Calculated properties

With r2SCAN+rVV10, we obtain for Pm-3m LaB6(111) on P-62m TaN(10-10) a W_sep of 3.45 J/m² and a shortest interatomic distance across the interface of 1.59 Å.

With r2SCAN+rVV10, we obtain for cubic NaBr(110)/rhombohedral GeSb2Te4(0001) a W_sep of 0.204 J/m², a shortest interatomic distance across the interface of 3.43 Å and an interface dipole (ID) of 0.0695 eV.